DFT results

According to r²SCAN+rVV10, tetragonal Hf0.5Zr0.5O2 (P42/nmc) (fully relaxed Hf16Zr16O64 supercell, one special quasi-random structure) has a mean BEC of Hf of 5.32 e, a mean BEC of Zr of 5.40 e and a mean BEC of O of -2.68 e.
At the r²SCAN+rVV10 level, monoclinic P21/c HfO2 (ε_xx = ε_yy = +2% referred to the polar phase's (001) plane, this phase's own lowest-energy orientation) shows a mean BEC of Hf of 5.14 e and a mean BEC of O of -2.57 e.